First-principles data

Formula & System & Theory & Remark & Result \\
\hline
surface reaction chd(ads) → cyclo[CH$_2$CHCHCHCHCH](ads) + H(ads) on Ir(211) & chd: 1,3-cyclohexadiene & r2SCAN+rVV10//rev-vdW-DF2 & the same calculation in rev-vdW-DF2 missed its lab check & E$_a$ from the adsorbed reactant 0.47 eV; transition-state level on the energy profile, with the gas-phase reactant as zero -3.42 eV \\
reaction SiClI2* → SiI2* + Cl* on Si-terminated ZrSi2(021) (axes c < a < b) & - & RPBE//rev-vdW-DF2 & the saddle has no imaginary mode on a rigid slab; the surface itself rearranges; the saddle is mainly another motion than the bond's breaking & E$_a$ from the adsorbed reactant 0.54 eV \\
formation of W((CH$_3$)$_3$CN)* and CH$_3$C(CH$_2$)(CH$_3$)N* from the adsorbed W(CH$_3$C(CH$_2$)(CH$_3$)N)((CH$_3$)$_3$CN) complex on W(110) & - & RPBE//rev-vdW-DF2 & a ligand is bound by another atom than usual & E$_a$ from the adsorbed reactant 0.40 eV \\
Al(CH$_2$CHCH$_2$)I* → AlI* + CH$_2$CHCH$_2$* on Al/Co-terminated CoAl(110) & - & rev-vdW-DF2 & this method missed its lab check; an earlier saddle may be higher & E$_a$ from the adsorbed reactant 0.29 eV \\
BHOC(CF$_3$)(CHC(CF$_3$)(O))* → hfac* + BH* on Ru(0001) & hfac: hexafluoroacetylacetonate & RPBE//rev-vdW-DF2 & - & E$_a$ from the adsorbed reactant 1.21 eV \\
CH$_3$C(CH$_2$)OH* → CH$_3$C(CH)OH* + H* on Ni/Si-terminated NiSi(111) & - & r2SCAN+rVV10//rev-vdW-DF2 & the same calculation in rev-vdW-DF2 missed its lab check & E$_a$ from the adsorbed reactant 1.63 eV; transition-state level on the energy profile, with the gas-phase reactant as zero -0.46 eV \\
transfer of CH$_2$CHCH$_2$ from adsorbed Rh(CH$_2$CHCH$_2$) to the Rh(111) surface, leaving a Rh adatom & - & rev-vdW-DF2 & this method missed its lab check & E$_a$ from the adsorbed reactant 0.38 eV \\
the reaction MoO2Cl* → MoO2* + Cl* on Mo(111) & - & r2SCAN+rVV10//rev-vdW-DF2 & the same calculation in rev-vdW-DF2 missed its lab check & E$_a$ from the adsorbed reactant 0.32 eV \\